A Zn atom (bonded to 4 O; 2.81 Å from the defect) at interstitial H (charge -1; as a hydroxyl; nearest metals Zn at 2.3 Å, In at 2.4 Å, Zn at 2.4 Å, Zn at 2.5 Å and Zn at 2.8 Å) in amorphous form of InGaZnO4 was studied in HSE06 on r²SCAN geometries (remark: such values missed their lab check; a learned potential made the glass; it may ionize in a larger cell; metals trap two of the electrons, and in HSE06 such forms are almost never as stable as charge +1; includes a lasting rearrangement of the glass), where its ⁶⁷Zn NMR quadrupolar coupling parameter C_Q equals 18.2 MHz.